We ran r2SCAN meta-GGA on Al5MgLa6 [Cmmm, No. 65] and found that its lightness (L*) is 81, its CIELAB a* is 1, its b* is -8 and its C* (CIELAB color) is 8.
We ran r²SCAN+rVV10 on Cs3Y2ThS6 [C2/m] and found that its lightness (L*) is 41, its CIELAB a* is -1, its b* is -8 and its C* (CIELAB color) is 8.
We ran r2SCAN meta-GGA on Ir5RuV4 [P4/mmm, No. 123] and found that its lightness (L*) is 83, its CIELAB a* is 1, its b* is -3 and its C* (CIELAB color) is 3.
When ZnNi3 [Cmmm, No. 65] is calculated with r2SCAN meta-GGA, the lightness (L*) is 84, the CIELAB a* is 0.00, the b* is 4 and the C* (CIELAB color) is 4.
When In4AuPdSr2 [Amm2, No. 38] is calculated with r2SCAN meta-GGA, the lightness (L*) is 79, the CIELAB a* is -3, the b* is -1 and the C* (CIELAB color) is 3.
We ran r²SCAN+rVV10 on Ca2SbS [R-3m, No. 166] and found that its lightness (L*) is 65, its CIELAB a* is 19, its b* is 31 and its C* (CIELAB color) is 36.
When AlGa2PdY [I-4m2, No. 119] is calculated with r2SCAN meta-GGA, the lightness (L*) is 74, the CIELAB a* is 1, the b* is 2 and the C* (CIELAB color) is 3.
When Ga4Ag8Mg [C2/m, No. 12] is calculated with r2SCAN meta-GGA, the lightness (L*) is 88, the CIELAB a* is 0.00, the b* is 4 and the C* (CIELAB color) is 4.